{"formula": "amorphous InGaZnO_x (In/Ga/Zn molar ratio 1/3/2)", "case": "O atom (bonded to 2 Ga and 1 Zn; 1.76 Å from the defect) at interstitial H (charge +1; as a hydroxyl; nearest metals Ga at 2.4 Å, In at 2.5 Å, In at 2.5 Å, Zn at 2.7 Å and Ga at 2.9 Å)", "xc": "r²SCAN", "remark": "not checked against measurements; a learned potential made the glass; without the cell's charged background, about 0.2 eV higher per unit of positive charge; with the core hole its sign may differ", "O 1s BE shift (initial state only) vs. mean O BE of the defect-free film [eV]": 0.25, "defect-induced initial-state shift in the O 1s binding energy of the same atom [eV]": 0.32}
{"formula": "amorphous In-Ga-Zn oxide (In:Ga:Zn = 1:4:1)", "case": "O atom (bonded to 1 In, 1 Ga and 1 Zn; 2.78 Å from the defect) at interstitial H (charge -1; as H on metal; nearest metals Ga at 1.6 Å, Zn at 2.4 Å, Ga at 2.8 Å, Zn at 2.9 Å and Ga at 3.0 Å)", "xc": "r²SCAN", "remark": "not checked against measurements; a learned potential made the glass; usually not the lowest form at this charge; without the cell's charged background, about 0.2 eV higher per unit of positive charge; with the core hole its sign may differ", "O 1s BE shift (initial state only) vs. mean O BE of the defect-free film [eV]": -0.33, "defect-induced initial-state shift in the O 1s binding energy of the same atom [eV]": -0.24}
{"formula": "amorphous Ga-Zn-O with Ga:Zn = 1:5", "case": "O atom (bonded to 4 Zn; 3.31 Å from the defect) at an O vacancy (charge +2; the missing O was bonded to 4 Zn; nearest metals Zn at 2.0 Å, Zn at 2.2 Å, Zn at 2.6 Å, Zn at 2.9 Å and Zn at 3.3 Å)", "xc": "r²SCAN", "remark": "not checked against measurements; a learned potential made the glass; without the cell's charged background, about 0.2 eV higher per unit of positive charge; with the core hole its sign may differ", "O 1s BE shift (initial state only) vs. mean O BE of the defect-free film [eV]": 0.31, "defect-induced initial-state shift in the O 1s binding energy of the same atom [eV]": 0.61}
{"formula": "amorphous In-Ga-O with In:Ga = 1:1", "case": "O atom (bonded to 3 Ga; 3.16 Å from the defect) at an O vacancy holding one H (charge +1; as H on metal; the missing O was bonded to 1 In and 2 Ga; nearest metals Ga at 1.6 Å, In at 2.2 Å, Ga at 2.8 Å, In at 3.4 Å and Ga at 3.6 Å)", "xc": "r²SCAN", "remark": "not checked against measurements; a learned potential made the glass; includes a lasting rearrangement of the glass; without the cell's charged background, about 0.2 eV higher per unit of positive charge; with the core hole its sign may differ", "O 1s BE shift (initial state only) vs. mean O BE of the defect-free film [eV]": 0.21, "defect-induced initial-state shift in the O 1s binding energy of the same atom [eV]": 0.20}
{"formula": "amorphous In-Ga-O with In:Ga = 3:1", "case": "O atom (bonded to 4 In; 3.43 Å from the defect) at two interstitial H from a split H2 (charge 0; as one H on metal and a hydroxyl; the metals nearest to either H are In at 1.9 Å, In at 2.4 Å, Ga at 2.4 Å, In at 2.5 Å and In at 2.9 Å)", "xc": "r²SCAN", "remark": "not checked against measurements; a learned potential made the glass; with the core hole its sign may differ", "O 1s BE shift (initial state only) vs. mean O BE of the defect-free film [eV]": 0.15, "defect-induced initial-state shift in the O 1s binding energy of the same atom [eV]": 0.08}
{"formula": "amorphous Ga-Zn-O with Ga:Zn = 2:1", "case": "O atom (neighbours Ga at 1.81 Å (which has 4 O), Ga at 1.87 Å (4 O), Zn at 2.05 Å (5 O); 3.09 Å from the defect) at an O vacancy holding one H (charge +1; as H on metal; the missing O was bonded to 3 Ga; nearest metals Ga at 1.7 Å, Ga at 2.1 Å, Ga at 3.0 Å, Ga at 3.0 Å and Zn at 3.1 Å)", "xc": "r²SCAN", "remark": "not checked against measurements; a learned potential made the glass; without the cell's charged background, about 0.2 eV higher per unit of positive charge; with the core hole its sign may differ", "O 1s BE shift (initial state only) vs. mean O BE of the defect-free film [eV]": 0.80, "defect-induced initial-state shift in the O 1s binding energy of the same atom [eV]": -0.16}
{"formula": "amorphous In-Ga-O with In:Ga = 1:5", "case": "O atom (bonded to 3 Ga; 2.55 Å from the defect) at an O vacancy holding one H (charge +1; as H on metal; the missing O was bonded to 1 In and 2 Ga; nearest metals Ga at 1.7 Å, In at 2.2 Å, Ga at 2.8 Å, Ga at 3.0 Å and Ga at 3.3 Å)", "xc": "r²SCAN", "remark": "not checked against measurements; a learned potential made the glass; includes a lasting rearrangement of the glass; without the cell's charged background, about 0.2 eV higher per unit of positive charge; with the core hole its sign may differ", "O 1s BE shift (initial state only) vs. mean O BE of the defect-free film [eV]": 0.25, "defect-induced initial-state shift in the O 1s binding energy of the same atom [eV]": 0.29}
{"formula": "amorphous Ga-Zn oxide (Ga:Zn = 5:1)", "case": "O atom (bonded to 3 Ga; 3.74 Å from the defect) at an O vacancy (charge +2; the missing O was bonded to 3 Ga; nearest metals Ga at 1.9 Å, Ga at 2.2 Å, Ga at 2.3 Å, Ga at 3.0 Å and Ga at 3.5 Å)", "xc": "r²SCAN", "remark": "not checked against measurements; a learned potential made the glass; without the cell's charged background, about 0.2 eV higher per unit of positive charge; with the core hole its sign may differ", "O 1s BE shift (initial state only) vs. mean O BE of the defect-free film [eV]": -0.11, "defect-induced initial-state shift in the O 1s binding energy of the same atom [eV]": 0.13}